Task: estimate the ωB97M-V//r2SCAN+rVV10 result for thiophene adsorbed on Si(100)-(2×1), with one OH and one H on each dimer, and every OH on the same side of the row (coverage 0.85 × 10¹⁴ cm⁻², molecular state) (remark: not checked against measurements).
Answer: adsorption energy, negative when adsorption is favourable -0.49 eV

Q: What does r2SCAN+rVV10 give for the reaction Si-CH3 + H2 → Si-H + CH4 of one molecule with one Si-CH3 bond in a-SiCN:H with 39 at.% H (modeled as Si₃₆N₂₂C₂₈H₅₄) (single typical site, bond length 1.88 Å, first shell of target Si: 4 C, of leaving C: 3 H and 1 Si, angles to the bond at C: 107°, 113°, 115°) (remark: this method missed its lab check on reaction energies; the glass is a bond-switching model)?
A: The E(reacted glass) + E(gas-phase by-product) − E(pristine glass) − E(gas-phase reactant) is -0.19 eV.

Task: estimate the B2GP-PLYP-D3(BJ)//ωB97X-D3(BJ) result for the reaction SiF₃(OAc)(g) + e⁻ → SiF₃(g) + OAc⁻(g) (remark: not checked against measurements).
Answer: thermochemical threshold at 0 K 2.17 eV

Q: What does HSE06 on r2SCAN geometries give for an O atom (neighbours Ga at 1.82 Å (which has 4 O), Zn at 1.89 Å (4 O), Zn at 1.92 Å (4 O); 3.0 Å from the defect) at an O vacancy (charge +1; the missing O was bonded to 1 Ga and 2 Zn; nearest metals Zn at 1.8 Å, Ga at 1.8 Å, Ga at 2.8 Å, Zn at 2.9 Å and Zn at 3.4 Å) in amorphous oxide with a metal composition of In:Ga:Zn = 1:3:6 (remark: not checked against measurements; a learned potential made the glass; it may ionize in a larger cell; this form is never the stable one in HSE06)?
A: The ¹⁷O a_iso is -27.4 MHz, the ¹⁷O hyperfine coupling Axx (smallest-magnitude principal value) is -19.8 MHz, the ¹⁷O hyperfine tensor eigenvalue of second-largest magnitude is -19.9 MHz and the ¹⁷O hyperfine coupling Azz (largest-magnitude principal value) is -42.4 MHz.